Simulation summary

PBEsol gives the (010) surface of Hf2N2O (space group P21/m) (6.8 Å film) an IP of 4.38 eV.
PBEsol predicts that the (11-20) face of Mg<sub>2</sub>SeTe (space group P3m1) (13.2 Å film) has a conduction band minimum below the vacuum level of 3.57 eV.